Calculations on HfZr₂O₆ in P3̄m1 with DFT-PBE yield a hole mass (harmonic mean over directions) of 0.718 m_e.
Calculations on InGa₂YN₄ in P2/m with DFT-PBEsol (remark: doubtful: the gap is so narrow that the bands may be inverted) yield a hole mass (harmonic mean over directions) of 0.512 m_e.
Calculations on ZrSiO₄ (zirconium silicate) in I4̄m2 with DFT-PBEsol (remark: doubtful) yield a hole mass (harmonic mean over directions) of 5.942 m_e.
Calculations on AgAlO2 in P63/mmc with PBE+D3(BJ) (remark: doubtful) yield a hole mass (harmonic mean over directions) of 2.442 m_e.
With PBEsol+D3, we obtain for Al₂GaP₃ in P3m1 a hole mass (harmonic mean over directions) of 0.290 m_e.
With DFT-PBEsol, we obtain for elpasolite CLYC (remark: doubtful) a hole mass (harmonic mean over directions) of 1.471 m_e.
With DFT-r2SCAN, we obtain for h-boron nitride (+2% uniaxial strain along [11-20], other dimensions held) (remark: doubtful) a hole mass (harmonic mean over directions) of 1.084 m_e.
Calculations on Janus SnSSe in P3m1 with PBEsol+D3(BJ) yield a hole mass (harmonic mean over directions) of 0.531 m_e.
Experimentally, unstrained SiC (phase not stated) has a hole mass of 1 m_e. With GFN1-xTB (tight binding), we obtain for 21R-silicon carbide (-2% biaxial strain in the (0001) plane) a hole mass (harmonic mean over directions) of 1.023 m_e, an energy relative to the unstrained cell of 14.38 meV/atom and a mean in-plane stress, positive in tension of -10.52 GPa.
With DFT-PBE, we obtain for BiAu₂SbS₄ in Cc (+0.5% uniaxial strain along [001]) a hole mass (harmonic mean over directions) of 0.669 m_e, an energy relative to the unstrained cell of 0.004 meV/atom and a uniaxial stress, positive in tension of 0.010 GPa.
Calculations on Ti₂SnPbO₆ in P4/mmm with DFT-r2SCAN yield a hole mass (harmonic mean over directions) of 0.377 m_e.
Calculations on Sn₃GeSi₂N₈ in Pm (+1.5% biaxial strain in the (100) plane, other dimensions held) with revPBE+D3(BJ) (remark: doubtful) yield a hole mass (harmonic mean over directions) of 2.159 m_e.
With DFT-PBEsol, we obtain for Ca4NSbBr2 in I-4m2 (at 1 GPa) (remark: doubtful) a hole mass (harmonic mean over directions) of 0.863 m_e.
Calculations on BHfN₂Cl in I4̄m2 with DFT-PBEsol yield a hole mass (harmonic mean over directions) of 0.955 m_e, a shear modulus (Hill average) of 31.57 GPa, a Young's modulus (Hill average) of 88.57 GPa, an elastic constant C11 of 181.0 GPa and an elastic constant C12 of 151.2 GPa.
Calculations on TiSn₂Ba₃O₉ in P4/mmm with mBJ yield a hole mass (harmonic mean over directions) of 2.071 m_e.
With vdW-DF2, we obtain for LiLa2RuO6 in P21/c (-0.75% biaxial strain in the (010) plane) (remark: doubtful) a hole mass (harmonic mean over directions) of 2.373 m_e.
Calculations on AlSc₂N₃ in R3 (on the lattice of In2AlN3) with DFT (LDA) yield a hole mass (harmonic mean over directions) of 2.868 m_e.
Calculations on ZnCd₂S₂Se in Imm2 with DFT-PBE yield a hole mass (harmonic mean over directions) of 0.273 m_e.
Calculations on AlGa₂N₃ in P3m1 (+2% biaxial strain in the (11-20) plane) with DFT-PBEsol yield a hole mass (harmonic mean over directions) of 0.553 m_e, an energy relative to the unstrained cell of 10.59 meV/atom and a mean in-plane stress, positive in tension of 7.699 GPa.
With DFT-PBEsol, we obtain for PbGeHf₂O₆ in P4/mmm (remark: doubtful) a hole mass (harmonic mean over directions) of 1.634 m_e.
With PBE+D3(BJ), we obtain for HfZr3S2Se6 in Pm (remark: doubtful: the gap is so narrow that the bands may be inverted) a hole mass (harmonic mean over directions) of 0.303 m_e.
With DFT-r2SCAN, we obtain for GaB₂N₂P in P3m1 (on the lattice of AlB2N2P) a hole mass (harmonic mean over directions) of 0.368 m_e.
Calculations on fluorite-type SrCl2 in Fm-3m with DFT-PBE yield a hole mass (harmonic mean over directions) of 1.115 m_e.
Calculations on SnTiPb₂O₆ in P4/mmm with DFT-PBE (remark: doubtful) yield a hole mass (harmonic mean over directions) of 0.535 m_e.